Calculated properties

Q: What does PET-OMat-S+D3(BJ) (machine-learned potential) give for rhombohedral In2BaP2 (#166)?
A: The elastic tensor component C44 is 32.47 GPa, the Hill-averaged Poisson ratio is 0.249, the polycrystalline longitudinal sound velocity is 4.266 km/s, the speed of sound (shear waves, polycrystal) is 2.467 km/s and the elastic Debye temperature θD is 269.5 K.

Q: What does PET-OMat-S (machine-learned potential) give for trigonal SnZrScC (#164)?
A: The elastic tensor component C44 is 62.77 GPa, the Hill-averaged Poisson ratio is 0.230, the polycrystalline longitudinal sound velocity is 5.639 km/s, the speed of sound (shear waves, polycrystal) is 3.338 km/s and the elastic Debye temperature θD is 417.8 K.

Q: What does PET-OMAD-S (machine-learned potential) give for RbBC (P63/mmc)?
A: The elastic tensor component C44 is 63.24 GPa, the Hill-averaged Poisson ratio is 0.159, the polycrystalline longitudinal sound velocity is 7.551 km/s, the speed of sound (shear waves, polycrystal) is 4.808 km/s and the elastic Debye temperature θD is 677.8 K.

Task: estimate the PET-OMat-S (machine-learned potential) result for Pb2CGe (P-4m2).
Answer: elastic tensor component C44 29.91 GPa, Hill-averaged Poisson ratio 0.325, polycrystalline longitudinal sound velocity 3.142 km/s, speed of sound (shear waves, polycrystal) 1.599 km/s and elastic Debye temperature θD 180.3 K

Q: What does PET-OMat-S (machine-learned potential) give for tetragonal NiLiMg2 (#123)?
A: The elastic tensor component C44 is 39.62 GPa, the Hill-averaged Poisson ratio is 0.284, the polycrystalline longitudinal sound velocity is 5.509 km/s, the speed of sound (shear waves, polycrystal) is 3.024 km/s and the elastic Debye temperature θD is 399.6 K.

Task: estimate the DFT-PBEsol result for tetragonal CdAg2GeSe4 (#82).
Answer: elastic tensor component C44 19.77 GPa, Hill-averaged Poisson ratio 0.379, polycrystalline longitudinal sound velocity 3.614 km/s, speed of sound (shear waves, polycrystal) 1.593 km/s and elastic Debye temperature θD 181.4 K

Task: estimate the MACE-MPA-0 (machine-learned potential) result for La2NCl (R-3m).
Answer: elastic tensor component C44 32.90 GPa, Hill-averaged Poisson ratio 0.284, polycrystalline longitudinal sound velocity 4.117 km/s, speed of sound (shear waves, polycrystal) 2.259 km/s and elastic Debye temperature θD 267.8 K

Task: estimate the PET-MAD-S 1.6 (machine-learned potential) result for tetragonal Cu2IrTa (#139).
Answer: elastic tensor component C44 107.0 GPa, Hill-averaged Poisson ratio 0.339, polycrystalline longitudinal sound velocity 4.525 km/s, speed of sound (shear waves, polycrystal) 2.235 km/s and elastic Debye temperature θD 310.8 K

Task: estimate the SevenNet-l3i5 (machine-learned potential) result for rhombohedral PtPd3Sc2 (#166).
Answer: elastic tensor component C44 36.88 GPa, Hill-averaged Poisson ratio 0.389, polycrystalline longitudinal sound velocity 4.627 km/s, speed of sound (shear waves, polycrystal) 1.970 km/s and elastic Debye temperature θD 255.0 K

Task: estimate the PET-OMat-S (machine-learned potential) result for Ca2Ag3Au (R-3m).
Answer: elastic tensor component C44 12.89 GPa, Hill-averaged Poisson ratio 0.369, polycrystalline longitudinal sound velocity 3.150 km/s, speed of sound (shear waves, polycrystal) 1.435 km/s and elastic Debye temperature θD 170.7 K

Q: What does PET-MAD-S 1.6 (machine-learned potential) give for tetragonal In3CuLu (#107)?
A: The elastic tensor component C44 is 20.20 GPa, the Hill-averaged Poisson ratio is 0.337, the polycrystalline longitudinal sound velocity is 3.493 km/s, the speed of sound (shear waves, polycrystal) is 1.733 km/s and the elastic Debye temperature θD is 206.5 K.

Q: What does PET-OMat-S+D3(BJ) (machine-learned potential) give for rhombohedral NbAu3S3Te (#160)?
A: The elastic tensor component C44 is 21.37 GPa, the highest zone-center phonon frequency of the computed cell is 365.2 cm^-1, the Hill-averaged Poisson ratio is 0.290, the polycrystalline longitudinal sound velocity is 2.842 km/s, the speed of sound (shear waves, polycrystal) is 1.546 km/s and the elastic Debye temperature θD is 173.5 K.

Task: estimate the PET-OMat-S (machine-learned potential) result for hexagonal Ti2WC2Si (#194).
Answer: elastic tensor component C44 142.3 GPa, Hill-averaged Poisson ratio 0.255, polycrystalline longitudinal sound velocity 6.964 km/s, speed of sound (shear waves, polycrystal) 3.994 km/s and elastic Debye temperature θD 575.3 K

Q: What does PET-OMat-S (machine-learned potential) give for tetragonal TaCuGe (#139)?
A: The elastic tensor component C44 is 63.60 GPa, the Hill-averaged Poisson ratio is 0.301, the polycrystalline longitudinal sound velocity is 4.831 km/s, the speed of sound (shear waves, polycrystal) is 2.576 km/s and the elastic Debye temperature θD is 348.2 K.

Q: What does MACE-MPA-0 (machine-learned potential) give for tetragonal CrMo2Ti (#123)?
A: The elastic tensor component C44 is 52.30 GPa, the Hill-averaged Poisson ratio is 0.357, the polycrystalline longitudinal sound velocity is 6.341 km/s, the speed of sound (shear waves, polycrystal) is 2.990 km/s and the elastic Debye temperature θD is 410.0 K.

Task: estimate the MACE-MPA-0 (machine-learned potential) result for tetragonal Al5NiY (#123).
Answer: elastic tensor component C44 75.05 GPa, Hill-averaged Poisson ratio 0.196, polycrystalline longitudinal sound velocity 7.179 km/s, speed of sound (shear waves, polycrystal) 4.415 km/s and elastic Debye temperature θD 561.0 K

Q: What does PET-OMAD-S (machine-learned potential) give for anti-CdI2-type Ti2O (#164)?
A: The elastic tensor component C44 is 105.3 GPa, the Hill-averaged Poisson ratio is 0.260, the polycrystalline longitudinal sound velocity is 7.796 km/s, the speed of sound (shear waves, polycrystal) is 4.441 km/s and the elastic Debye temperature θD is 644.1 K.

Q: What does PET-MAD-S 1.6 (machine-learned potential) give for trigonal Ag2LaSrP2 (#164)?
A: The elastic tensor component C44 is 34.83 GPa, the Hill-averaged Poisson ratio is 0.283, the polycrystalline longitudinal sound velocity is 4.200 km/s, the speed of sound (shear waves, polycrystal) is 2.310 km/s and the elastic Debye temperature θD is 269.5 K.

Q: What does DFT-PBEsol give for cubic AgAuZrMg (#216)?
A: The elastic tensor component C44 is 60.43 GPa, the Hill-averaged Poisson ratio is 0.352, the polycrystalline longitudinal sound velocity is 4.218 km/s, the speed of sound (shear waves, polycrystal) is 2.018 km/s and the elastic Debye temperature θD is 256.2 K.

Task: estimate the MACE-MPA-0 (machine-learned potential) result for tetragonal ZnCu6Mo (#123).
Answer: elastic tensor component C44 82.35 GPa, Hill-averaged Poisson ratio 0.360, polycrystalline longitudinal sound velocity 4.739 km/s, speed of sound (shear waves, polycrystal) 2.218 km/s and elastic Debye temperature θD 317.3 K

Task: estimate the Stillinger-Weber (force field) result for Cd2Zn3S3Te2 (R3m).
Answer: elastic tensor component C44 27.19 GPa, Hill-averaged Poisson ratio 0.319, polycrystalline longitudinal sound velocity 4.927 km/s, speed of sound (shear waves, polycrystal) 2.540 km/s and elastic Debye temperature θD 289.6 K

Task: estimate the DFT-PBEsol result for tetragonal Y4ScN5 (#87).
Answer: elastic tensor component C44 129.5 GPa, Hill-averaged Poisson ratio 0.201, polycrystalline longitudinal sound velocity 7.854 km/s, speed of sound (shear waves, polycrystal) 4.803 km/s and elastic Debye temperature θD 659.6 K

Q: What does PET-OMAD-S (machine-learned potential) give for AgScS2 (P3m1)?
A: The elastic tensor component C44 is 14.71 GPa, the Hill-averaged Poisson ratio is 0.369, the polycrystalline longitudinal sound velocity is 4.828 km/s, the speed of sound (shear waves, polycrystal) is 2.196 km/s and the elastic Debye temperature θD is 271.4 K.

Q: What does PET-MAD-S 1.6 (machine-learned potential) give for rhombohedral Rb2CsSbF6 (#146)?
A: The elastic tensor component C44 is 6.55 GPa, the highest zone-center phonon frequency of the computed cell is 456.6 cm^-1, the mixing enthalpy with respect to R3 Rb3SbF6 and R3 Cs3SbF6 is 2.649 meV/atom, the Hill-averaged Poisson ratio is 0.385, the polycrystalline longitudinal sound velocity is 2.784 km/s and the speed of sound (shear waves, polycrystal) is 1.206 km/s.